DFT results

Calculations on a freestanding WSe₂ monolayer with adsorbed SiH₄ (non-dissociative adsorption, θ = 0.66 nm⁻²) with rev-vdW-DF2//r2SCAN+rVV10 (remark: not checked against measurements) yield an energy of adsorption, negative when adsorption is favorable of -0.18 eV.
With ωB97M-V//PBE0-D3(BJ), we obtain for the gas-phase reaction TeH(OtBu) → Te + tBuOH (remark: not checked against measurements; the products need a change of spin) a ΔH‡_298K for a single step of 162.5 kJ mol⁻¹, a GTS − G_reactants at 298 K and 1 bar, single step of 164 kJ mol⁻¹, a GTS − G_reactants at 500 K and 1 bar, single step of 165 kJ mol⁻¹ and a GTS − G_reactants at 700 K and 1 bar, single step of 166 kJ mol⁻¹.
Calculations on Ti-site W in amorphous Ti₃₅Al₁₅N₅₀ (site-averaged) with r2SCAN meta-GGA (remark: not checked against measurements; a learned potential made the glass; sites were chosen for an easy hop of the host's atom) yield a migration energy for exchange with a neighbouring Ti vacancy of 0.74 eV.
With rev-vdW-DF2, we obtain for a cluster of 2 Ag atoms on the 2×1-reconstructed Si(100) surface with one H adsorbed on each dimer atom (non-reacted adsorption configuration) (remark: the same calculation in r2SCAN+rVV10 missed its lab check) an energy of the heaped or upright form less the flat-lying form of 0.18 eV.